Formula; System; Method; Remark; Result
freestanding ZrO2 membrane with (111) faces and 6 cation layers, derived from the polar oIII polymorph (Pca2_1); polar c axis, 1 OH⁻ and 1 H⁺ on the positive and negative faces respectively, doping 1 Sr_Zr and 1 O vacancy per 46 Å², dopants in the slab center; r2SCAN on r2SCAN+rVV10 geometries; "not checked against measurements; the doped film is only metastable"; solution energy (taking up rock-salt SrO and giving off monoclinic ZrO2) 0.992 eV per Sr
freestanding Hf0.5Zr0.5O2 membrane with (111) faces and 6 cation layers, derived from the polar oIII polymorph (Pca2_1); polar axis c, Hf and Zr in alternate planes, with 1 × (OH⁻ added on the positive face and H⁺ added on the negative face), doped with 1 Sr for Hf and 1 O vacancy per 45 Å² cell, dopants in the outermost cation layer at the polarization's negative face; r2SCAN on r2SCAN+rVV10 geometries; "not checked against measurements; includes a lasting rearrangement of the host"; solution energy (taking up rock-salt SrO and giving off monoclinic HfO2) -1.375 eV per Sr
a free-standing (0001) film of 6 cation layers cut from hexagonal (P-3m1) La2O3; indexed on a 3.9 × 3.9 × 6.1 Å cell, 2×2 cell, bare, doped with 2 Sr for La and 1 O vacancy per 53 Å² cell, dopants in the outermost cation layer; r2SCAN on r2SCAN+rVV10 geometries; not checked against measurements; "solution energy (taking up rock-salt SrO and giving off hexagonal La2O3) 0.491 eV per Sr; change on doping in the vacuum-level step (face near the dopants minus far face) -0.25 eV"